Simulation summary

Task: estimate the HSE06 ΔSCF on r2SCAN+rVV10 geometries result for a surface Hf atom (bonded to 5 O, and to O of the adsorbate; 2.9 Å below the adsorbate-free surface's top heavy atom) beside intact adsorbed Ti(OMe)4 on amorphous HfO<sub>2</sub> surface at a coverage of 6.7 OH per nm² (0.84 nm⁻² coverage) (remark: its lab check passed, but had no case like this; one small patch, and a learned potential made the glass; its calibration, in a metal, may not carry over; a bond of the surface opens; less sure for a transition metal in a compound).
Answer: Hf 4f7/2 core-level binding energy (CLBE, from the surface's pre-adsorption vacuum level, aligned to one measured peak) 20.84 eV